wurtzite GaN, Si_Ga-V_Ga, charge state -1, C1 symmetry / HSE06 at r²SCAN's lattice (remark: the defect has a further local mode, which wasn't calculated) / bond length Si-N (the shortest at the defect): 1.692 Å
clean Ta(110) surface, Si atom (bonded to 2 N and 2 C) of intact adsorbed SiMe2(NMe2)2, coverage 0.81 × 10¹⁴ cm⁻² / r²SCAN+rVV10 (remark: at best metastable, as a reacted form is lower) / bond length Si-N: 1.81 Å / shortest bond length Si-C: 1.86 Å / longest bond length Si-C: 1.88 Å / height above the adsorbate-free surface's top heavy atom: 3.4 Å